r²SCAN+rVV10 predicts that VOF3 (P21/c) has an energy above the convex hull of 0.0 meV per atom, an atomization energy per atom of 4.98 eV per atom and a ρ_calc of 3.25 g/cm³. Experimentally, VOF3 (phase not stated) has a density of 2.46 g/cm³ (292 K).